{"formula": "substrate-free ZrO2 film with a thickness of 6 cation layers, cut parallel to the (001) plane of the polar Pca21 crystal", "case": "polar axis: c, cell area: 27 Å², HF uptake: 1 per face per cell, face labels: as-cut polarization", "xc": "r2SCAN+rVV10", "remark": "not checked against measurements; the film left that phase as it relaxed, and what it became depends on the search", "mean bond length of F bound to 2 cations (at the polarization's positive face) [Å]": 2.14, "mean Bader charge of F bound to 2 cations (at the polarization's positive face) [e]": -0.77, "mean bond length of O bound to 2 cations (at the polarization's positive face) [Å]": 2.00, "mean Bader charge of O bound to 2 cations (at the polarization's positive face) [e]": -1.25, "mean bond length of O bound to 3 cations (at the polarization's positive face) [Å]": 2.10, "mean Bader charge of O bound to 3 cations (at the polarization's positive face) [e]": -1.32}
{"formula": "substrate-free HfO2 film with a thickness of 6 cation layers, cut parallel to the (001) plane of the polar Pca21 crystal", "case": "polar direction c, O → 2 F exchanges at a density of 1 per 26 Å² per surface, face signs follow the as-cut polarization", "xc": "r2SCAN+rVV10", "remark": "not checked against measurements; the film left that phase as it relaxed, and what it became depends on the search", "mean bond length of F bound to 2 cations (at the polarization's positive face) [Å]": 2.08, "mean Bader charge of F bound to 2 cations (at the polarization's positive face) [e]": -0.74, "mean bond length of O bound to 2 cations (at the polarization's positive face) [Å]": 1.95, "mean Bader charge of O bound to 2 cations (at the polarization's positive face) [e]": -1.18, "mean bond length of O bound to 3 cations (at the polarization's positive face) [Å]": 2.13, "mean Bader charge of O bound to 3 cations (at the polarization's positive face) [e]": -1.33}